Computed values

crystal	space group	case	functional	remark	result
Zn2BeSTeSe	#5	-	vdW-DF3-opt1	-	mh* (harmonic average over directions) 0.290 m_0
RuMoNb2	#225	-	r²SCAN+rVV10+SOC	-	formation enthalpy -0.29 eV atom⁻¹
LaNbO4	I41/a	-0.8% biaxial strain in the (001) plane	MACE-MPA-0 (machine-learned potential)	-	ΔE vs. the undeformed cell 1.276 meV atom⁻¹; avg. in-plane stress (+ = tension) -1.773 GPa
In2SnSTe2	P3m1	on the lattice of In2GeSTe2	SevenNet-0 (machine-learned potential)	without LO-TO splitting	maximum zone-center phonon frequency (no LO-TO splitting) 161 1/cm
AuNi4Sc	#216	-	PBEsol	-	density of states within about 0.2 eV of the Fermi energy 1.062 states/eV per atom
ordered Mo0.25W0.75Te2	#187	-	rVV10	-	average volume per atom 28.9 Å^3/atom
InY5	#123	-	HSE06	-	computed E_gap 0.00 eV
Sn8PtCu	#21	-	r²SCAN	-	mean interatomic distance between copper and its 8 nearest neighbouring atoms 2.780 Å